Calculated properties

optB86b-vdW gives two WSSe layers sliding from AbA BcB to AbA CaC stacking, the top one Se-W-S and the bottom one S-W-Se from below (biaxially strained by -4%, stacking written from the bottom layer up, anion sites capitalized) (remark: not checked against measurements; sensitive to the choice of valence shells) a shear domain wall energy (Frenkel-Kontorova model) of 0.972 eV/nm, a tensile-type domain boundary energy (Frenkel-Kontorova) of 1.522 eV/nm and a tensile domain wall width (Frenkel-Kontorova model) of 8.29 nm.